Simulation summary

PBEsol predicts that ThTc2Si2 (I4/mmm) (+0.8% biaxial strain in the (001) plane) has a density of states within about 0.2 eV of the Fermi energy of 0.954 states/eV per atom and a direction-averaged in-plane stress σip (positive for tension) of 0.882 GPa.